Computed values

At the r²SCAN molecular dynamics level, the recoil ejection of SiF2(OH) from the surface of amorphous SiO₂ with free surface OH in reconstructed form, with HF added at 5.5 per nm² (kick along the outward normal to the group SiF2(OH) as a whole, which has 1 Si-O bond to the surface and whose Si lies 1.40 Å below the highest atom, 1.45 nm² cell at 0 K, one trajectory after a recoil of 14.24 eV) (remark: a learned potential made the glass) shows a sphere-integrated magnetic moment on the SiF₂(OH) fragment after 10.3 fs of 0.00 μB, a sphere-integrated magnetic moment on the SiF₂(OH) fragment after 19.3 fs of 0.00 μB, a sphere-integrated magnetic moment on the SiF₂(OH) fragment after 31.3 fs of 0.00 μB, a sphere-integrated magnetic moment on the SiF₂(OH) fragment after 44.8 fs of 0.00 μB, a sphere-integrated magnetic moment on the SiF₂(OH) fragment after 62.8 fs of 0.00 μB and a sphere-integrated magnetic moment on the SiF₂(OH) fragment after 91.3 fs of 0.00 μB.